DFT results

crystal; space group; system; functional; result
TiMo3CN3; P3m1, #156; -1.6% biaxial strain parallel to (0001); DFT (r2SCAN); "unit-cell parameter a 2.830 Å; length of lattice vector c 11.30 Å; mass per unit volume 8.261 g cm⁻³; mean nearest-neighbor separation 2.144 Å; minimum first-shell coordination distance d_min of Mo 2.124 Å; first-shell Mo bond distance (max.) 2.239 Å"
Hf3ZrN4; C2/m, #12; -1% biaxial strain parallel to (010); DFT (PBE); "unit-cell parameter a 10.57 Å; lattice parameter b 3.236 Å; length of lattice vector c 5.523 Å; mass per unit volume 12.18 g cm⁻³; mean nearest-neighbor separation 2.245 Å; minimum first-shell coordination distance d_min of N 2.233 Å"